| Compound | Case | Theory | Remark | ¹⁷O quadrupolar coupling constant C_Q [MHz] |
|---|---|---|---|---|
| amorphous InGaZnO4 | O atom (bonded to 1 In and 2 Ga; 2.99 Å from the defect) at an O vacancy holding one H (charge -1; as H on metal; the missing O was bonded to 2 Ga and 1 Zn; nearest metals Ga at 1.9 Å, Zn at 2.5 Å, Ga at 2.9 Å, Ga at 3.1 Å and In at 3.6 Å) | HSE06 on r2SCAN geometries | such values missed their lab check; a learned potential made the glass; metals trap two of the electrons, and in HSE06 such forms are almost never as stable as charge +1; includes a lasting rearrangement of the glass | 3.91 |